{"formula": "As for Si in the film (site 8, with 4 Ti and 5 Si as neighbours) at a contact of amorphous Ti0.50Si0.50 on Si, wide sample 4", "xc": "DFT-r2SCAN", "dopant-induced volume change [Å3]": 20.1, "energy left over after taking out the dopant atom [eV]": 0.36, "magnitude of the residual volume change ΔV_res after dopant removal [Å3]": 15}